First-principles data

| compound | space group | system | theory | remark | result |
|---|---|---|---|---|---|
| otherwise H-covered Si(110) | - | band of the scissor of AsH2 bonded to Ge (one mode per cell) at the reacting site after the step AsH3(g) → AsH2* + H* (at two bonded surface atoms (bare Ge and bare Ge)), 1.3 nm² cell | rev-vdW-DF2 | the product may have lower forms | band position (harmonic approximation) 948 cm⁻¹ |
| polar orthorhombic hafnium oxide | No. 29 | defect pair of zirconium on the hafnium site and silicon on the hafnium site, charge -1, C1 symmetry, local vibrational mode: the only one, mainly a stretch of O-Si | r²SCAN | its lab check passed, but had no case like this; may lie within the host's longitudinal optical band | harmonic wavenumber ν̃ 830 cm⁻¹; harmonic vibrational frequency with silicon-30 substituted for the defect's silicon-28 atom 825 cm⁻¹; harmonic vibrational frequency with ¹⁸O substituted for ¹⁶O at an O site 1.68 Å from the defect Si atom 803 cm⁻¹ |
| a-InGaZnO$_4$ (6.9 OH/nm²) | - | band of the symmetric C-H stretch of CH3 bonded to C (3 modes per cell) at the reacting site after the step O-H* + Si(OEt)4 → O-Si(OEt)3* + EtOH, supercell cross-section 1.2 nm² | r2SCAN+rVV10 | such values missed their lab check in r2SCAN+rVV10; one small patch, and a learned potential made the glass; the product may have lower forms | intensity-weighted harmonic frequency ΣI_iω_i/ΣI_i 3006 cm⁻¹; anharmonic wavenumber ν̃_anh (Morse approximation) 2878 cm⁻¹; harmonic vibrational frequency upon H-to-D isotopic substitution 2160 cm⁻¹ |
| low-cristobalite SiO$_2$(101) (single-silanol coverage: 4.9 nm⁻²) | - | band of the symmetric Ru-C stretch of C bonded to O and Ru (one mode per cell) at the reacting site before the step O-Ru(C5H5)(CO)2* + H2O → O-Ru(OH)(CO)2* + CpH (earlier: RuCpEt(CO)2 binds at O-H and loses Et as C2H6), supercell cross-section 1.6 nm² | PBEsol | such values missed their lab check in r2SCAN+rVV10; less sure, as it couples to atoms that were held | band position (harmonic approximation) 505 cm⁻¹ |
| NH$_2$/NH-terminated β-Si$_3$N$_4$(0001) (6.0 NH$_2$ nm⁻², 6.0 NH nm⁻²) | - | band of the antisymmetric N-H stretch of weakly hydrogen-bonded NH2 bonded to Si (one mode per cell) at the reacting site before the step N-H* + SiHCl3 → N-SiHCl2* + HCl, supercell cross-section 1.5 nm² | rev-vdW-DF2 | such values missed their lab check in r2SCAN+rVV10 | band position (harmonic approximation) 3492 cm⁻¹ |
| clean Mo(110) | - | band of the skeletal bend at CH bonded to two C and two Mo (the lower in wavenumber of 2 such; 2 modes per cell) at the reacting site before the step C5H5* → C5H4* + H* (earlier: Cp is adsorbed alone), supercell cross-section 1.1 nm² | PBEsol | such values missed their lab check in r2SCAN+rVV10 | intensity-weighted harmonic frequency ΣI_iω_i/ΣI_i 552 cm⁻¹ |
| clean Ru(0001) | - | band of the up-and-down vibration of H bonded to three Ru (one mode per cell) at the reacting site after the step Pt(MeCp)Me3 → C9H15Pt* + H* (Pt(MeCp)Me3 dissociates at a C-H bond of the ring's methyl), supercell cross-section 1.0 nm² | PBEsol | such values missed their lab check in r2SCAN+rVV10; the product may have lower forms | band position (harmonic approximation) 1112 cm⁻¹ |
| 3C-gallium phosphide | - | defect pair of silicon on the gallium site and cadmium on the gallium site, charge 0, Cs symmetry, local vibrational mode: the 3rd highest of 3 | PBEsol at r2SCAN's lattice | - | harmonic wavenumber for a supercell of 64 lattice sites with single-k-point sampling 440 cm⁻¹ |
| zinc blende indium phosphide | - | defect pair of antisite phosphorus on the indium sublattice and carbon on the phosphorus site, charge +1, C3v symmetry, local vibrational mode: the highest of 8 found about its light atoms, mainly a stretch of P-C | r²SCAN | further local modes may be missing | harmonic wavenumber ν̃ 660 cm⁻¹; harmonic wavenumber for a supercell of 64 lattice sites with single-k-point sampling 663 cm⁻¹; harmonic frequency with ¹³C substituted for ¹²C at the defect C atom 639 cm⁻¹ |
| carbon | No. 227 | defect pair of a native carbon interstitial and a substitutional silicon atom, charge +1, C1 but nearly Cs symmetry, local vibrational mode: the highest of 3, mainly a stretch of C-C | HSE06 at r2SCAN's lattice | - | harmonic wavenumber ν̃ 1896 cm⁻¹ |